First-principles data

crystal, case, method, Se–C interatomic distance (central atom to ligand) [angstrom], Se–N separation [angstrom], angle between the Se–C and Se–N bonds [°]
gaseous SeMe(NHtBu), name: (tert-butylamido)(methyl)selenium, ωB97X-D3(BJ), 1.932, 1.844, 97